Simulation summary

Zn15Pd2La2 in R-3m by DFT-r2SCAN -> bulk resistivity times mean free path along the axis where the product is largest 22.6 ×10⁻¹⁶ Ω m²
Ba8IrPt2 in C2/m by DFT-r2SCAN -> single-crystal elastic constant C44 9.8 GPa, single-crystal elastic constant C55 11.1 GPa, single-crystal elastic constant C66 10.1 GPa, single-crystal elastic constant C15 1.3 GPa, single-crystal elastic constant C25 1.2 GPa, single-crystal elastic constant C35 1.4 GPa
CaBi2O(BO3)2 in Pnma by r2SCAN+rVV10 -> Bi 6s PDOS per atom integrated over occupied states 1.7, centroid of the occupied Bi 6s PDOS (E_VBM = 0) -7.98 eV, Bi 6p PDOS per atom integrated over occupied states 1.4, centroid of the occupied Bi 6p PDOS (E_VBM = 0) -3.29 eV, B 2p PDOS per atom integrated over occupied states 1.0, centroid of the occupied B 2p PDOS (E_VBM = 0) -4.39 eV
YCa5 in P2/m by DFT-r2SCAN -> avg. Bader charge (Ca) 0.66 e, avg. Bader charge (Y) -2.79 e
UKRb2Se4 in P2/m by r2SCAN+rVV10 -> centroid of the occupied U 5f PDOS (E_VBM = 0) -0.74 eV, Se 4p PDOS per atom integrated over occupied states 4.7, centroid of the occupied Se 4p PDOS (E_VBM = 0) -1.44 eV
Co3NiO8 in C2/m by r2SCAN+U -> TN 38 K, magnetic transition temperature from mean-field theory (MFT) 84 K, ΘCW 14 K, magnon bandwidth W 96 meV, maximum magnon velocity 5.6 km s⁻¹, minimum magnon velocity v_min 2.5 km s⁻¹
PbZnCo2F8 in P2/m by r2SCAN+U -> hole mass 8° off the a-axis 2.2 m₀, mh* (8° from c*) 2.7 m₀, b-axis hole mass mh,b 7.4 m₀
IrRa3O6 in C2/m by r2SCAN shifted to the HSE06 gap -> refractive index at 589 nm for light polarized along b 2.53, refractive index (589 nm, 4° from c) 2.55, refractive index at 589 nm nearly normal to the bc plane 2.73
Cu3Pt2Y in Imm2 by DFT-r2SCAN -> NN Cu–Cu separation 2.41 angstrom, minimum platinum–copper bond distance d_min 2.55 angstrom, minimum yttrium–platinum bond distance d_min 2.93 angstrom
Ba4NaF10 in C2/m by DFT-r2SCAN -> ΔE_hull 12 meV per atom, atomization energy per atom 4.93 eV per atom, theoretical density 4.57 g cm⁻³
Sc2BaO4 in C2/c by DFT-r2SCAN -> bulk-to-shear modulus ratio 1.96, compressional wave velocity 6.63 km s⁻¹, shear-wave speed cs 3.65 km s⁻¹, vm 4.07 km s⁻¹, θD 503 K, κph,min 1.3 W/mK
ZnRh3Y3 in Cmcm by DFT-r2SCAN -> heat of formation -0.81 eV per atom
Mn2RbCs2F7 in I4/mmm by DFT-HSE06 -> theoretical band gap 5.34 eV
Sn3PdLa in I4mm by DFT-r2SCAN -> Sn 5s PDOS per atom integrated over occupied states 1.4, centroid of the occupied Sn 5s PDOS (EF = 0) -7.56 eV, Sn 5p PDOS per atom integrated over occupied states 2.6, centroid of the occupied Sn 5p PDOS (EF = 0) -3.29 eV
Au31Mn9 in P4/m by DFT-r2SCAN -> single-crystal elastic constant C16 3.9 GPa
NiCr in P4/mmm by DFT-r2SCAN -> mean atoms-in-molecules (AIM) basin volume for Cr 10.6 Å³, mean atoms-in-molecules (AIM) basin volume for Ni 12.7 Å³